DFT results

formula; space group; case; functional; remark; effective mass of electrons [m_0]; observed
rock-salt calcium monosulfide; Fm-3m; -; PW91; -; 0.42; -
zinc-blende cadmium(II) telluride; -; (110) biaxial strain, ε = -1%; AM05+SOC; -; 0.05; unstrained CdTe (F-43m): electron mass = 0.11 m_e (density-of-states)
rhombohedral BAlN2; R3m; -; PBEsol; -; 0.42; -
antifluorite Rb2Se; Fm-3m; +2.4% biaxial strain in the (001) plane, other dimensions held; PBE; -; 0.32; -
tetragonal ordered InP0.75Sb0.25; I-42m; -; PBEsol; doubtful: the gap is so narrow that the bands may be inverted; 0.02; -
trigonal carborundum (SiC); P3m1; at a pressure of 5 GPa; PBE; -; 0.35; SiC (alpha, wurtzite, P63mc) at ambient pressure: electron mass = 0.6 m_e (300 K)
tetragonal ordered TlIn0.5Ga0.5Se2; I-42m; -; rev-vdW-DF2; -; 0.39; -
zinc-blende CdS; F-43m; -2.25% biaxial strain in the (111) plane, other dimensions held; PBE; -; 0.13; unstrained CdS (P63mc): electron mass = 0.2 m_e (300 K)